Calculated properties

* γ′-V2O5 (Pnma): r2SCAN+rVV10 G-modulus 24 GPa, elastic modulus 60 GPa
* AgC4N3 (Ima2): r2SCAN+rVV10 G-modulus 4 GPa, elastic modulus 12 GPa
* SnHfN2 (R-3m): r2SCAN+rVV10 incompressibility 163 GPa
* RuGe (Pnma): DFT-r2SCAN volume 14.7 Å3/atom
* ordered MgTe0.75Se0.25 (P-4m2): r2SCAN+rVV10 computed Eg 2.76 eV
* In2IrMg (Fm-3m): DFT-r2SCAN density 10.22 g/cm³, signed distance to the hull of all other phases (positive above) 191 meV per atom, cohesive energy per atom 3.55 eV per atom, total density of states (TDOS) at EF 0.32 per eV per atom
* LuPt2Ga2 (P-3m1): DFT-r2SCAN formation energy -0.91 eV per atom
* Ta2VB3O12 (I41/amd): harmonic phonons in HSE06 (as a correction to r2SCAN's) minimum Γ-point optical mode frequency with the HSE06 hybrid functional (imaginary modes negative) 124 1/cm, highest Γ-point phonon frequency without LO-TO splitting (HSE06) 1189 1/cm, HSE06 frequency of the lowest cell-doubling zone-boundary mode (imaginary modes shown as negative) 88 1/cm, frequency of the most unstable phonon mode in HSE06 (negative, or 0 if all modes are stable) 0 1/cm, phonon ω_max (HSE06) 1197 1/cm, ⟨ωph⟩ (HSE06) 555 1/cm